Calculated properties

r2SCAN predicts that the neutral Co(Ta) defect in ordered Ta0.5Nb0.5Ru2Co (space group Pmm2) (simulation box of 32 atoms) has a N(E) within ~0.4 eV of EF of 0.949 states/eV per atom, a spin polarization around the Fermi energy of -18.68 %, a total spin moment ms of the cell of 15.94 μ_B and a highest spin magnetic moment among all atomic sites of 2.003 μ_B. HSE06 predicts that the In(Ti) defect in D022 Al3Ti (space group I4/mmm) (substituted fraction x = 1/16) has a N(E) within ~0.4 eV of EF of 0.341 states/eV per atom. HSE06 gives C3Ta5V (space group P3m1) a N(E) within ~0.4 eV of EF of 0.240 states/eV per atom. TASK predicts that the neutral V(Nb) defect (13-fold site) in Nb2Te (space group P4/nmm) (simulation box of 24 atoms) has a N(E) within ~0.4 eV of EF of 0.520 states/eV per atom. PBEsol predicts that GaHf6InN (space group F-43m) has a N(E) within ~0.4 eV of EF of 0.774 states/eV per atom, a shear modulus (VRH average) of 45.95 GPa, a VRH Young's modulus of 124.3 GPa, a highest zone-center phonon frequency of the computed cell of 502.1 cm-1, a mixing energy relative to Hf6In2N and Hf6Ga2N in the Fm-3m structure of 7.551 meV per atom and a VRH Poisson's ratio of 0.352. r2SCAN gives Cu2PdPt3Rh3Ti3 (space group P-1) a N(E) within ~0.4 eV of EF of 0.352 states/eV per atom, a shear modulus (VRH average) of 108.8 GPa, a VRH Young's modulus of 281.9 GPa, a mixing energy relative to TiRhPtPd and TiRhPtCu in the Pmmm structure of -3.648 meV per atom, a VRH Poisson's ratio of 0.295 and an aggregate compressional wave velocity VP of 5.470 km s⁻¹. HSE12s predicts that the neutral V(Rh) defect in Al2CoRh (space group Fm-3m) (simulation box of 32 atoms) has a N(E) within ~0.4 eV of EF of 0.181 states/eV per atom. HSE06 gives the Ca(Ba) defect in Ba2LiO6Ru (space group Fm-3m) (substituted fraction x = 1/8) a N(E) within ~0.4 eV of EF of 0.047 states/eV per atom, a spin polarization around the Fermi energy of 89.32 %, a total spin moment ms of the cell of 4 μ_B and a highest spin magnetic moment among all atomic sites of 0.585 μ_B. OFR2 predicts that the neutral V(Zr) defect in CoHf3Sb2Zr3 (space group P-62m) (simulation box of 27 atoms) has a N(E) within ~0.4 eV of EF of 0.919 states/eV per atom. PBEsol gives the neutral Y(Pt) defect (5-fold site) in AgGe4Pt3Y2 (space group P-4m2) (simulation box of 30 atoms) a N(E) within ~0.4 eV of EF of 0.406 states/eV per atom. r2SCAN+SOC predicts that a 2D sheet of AgBrCl has a N(E) within ~0.4 eV of EF of 0.770 states/eV per atom. optB88-vdW gives a neutral Pt interstitial in BaPt2Al2 (space group P4/nmm) (30-atom cell) a N(E) within ~0.4 eV of EF of 0.507 states/eV per atom. HSE06 predicts that IrNiSr2 (space group R3m) has a N(E) within ~0.4 eV of EF of 0.578 states/eV per atom. HSE06 predicts that Ti substituting for V in V2AlC MAX phase (space group P63/mmc) (1 in 16) has a N(E) within ~0.4 eV of EF of 0.385 states/eV per atom. HSE06 gives a neutral Fe vacancy in Ba3RuFe2O9 (space group P-3m1) (30-atom cell) a N(E) within ~0.4 eV of EF of 0.230 states/eV per atom, a spin polarization around the Fermi energy of 65.10 %, a total spin moment ms of the cell of 16 μ_B and a highest spin magnetic moment among all atomic sites of 3.948 μ_B. r2SCAN+rVV10 predicts that Ga2YZn6 (space group P4/mmm) has a N(E) within ~0.4 eV of EF of 0.216 states/eV per atom. PBEsol gives ordered RuNi3Si0.5Ge1.5 (space group Pm) a N(E) within ~0.4 eV of EF of 0.634 states/eV per atom and a mixing energy relative to RuNi3Ge2 and RuNi3Si2 in the Pmc21 structure of -3.647 meV per atom. HISS predicts that GaNiV (space group P63/mmc) has a N(E) within ~0.4 eV of EF of 0.487 states/eV per atom. HSE06 predicts that Rh2Sn (space group Pnma) has a N(E) within ~0.4 eV of EF of 0.520 states/eV per atom. WC gives the Pd(Ni) defect in Cu3Ni (space group I4/mmm) (substituted fraction x = 1/8) a N(E) within ~0.4 eV of EF of 0.587 states/eV per atom. r2SCAN+rVV10 predicts that TaHf2S4TeSe (space group Cm) has a N(E) within ~0.4 eV of EF of 0.447 states/eV per atom and a mixing energy relative to TaHf2S4Se2 and TaHf2S4Te2 in the Cm structure of -1.588 meV per atom. r2SCAN predicts that the N(C) defect in CGeMn3 (space group I4/mcm) (substituted fraction x = 1/8) has a N(E) within ~0.4 eV of EF of 0.478 states/eV per atom, a spin polarization around the Fermi energy of -4.30 %, a total spin moment ms of the cell of 60.83 μ_B and a highest spin magnetic moment among all atomic sites of 3.259 μ_B. r2SCAN predicts that AlZn3Zr4 (space group P4/mmm) has a N(E) within ~0.4 eV of EF of 0.669 states/eV per atom. PBEsol predicts that Te substituting for P in Ca5SbP2 (space group Fmmm) (1 in 8) has a N(E) within ~0.4 eV of EF of 0.301 states/eV per atom.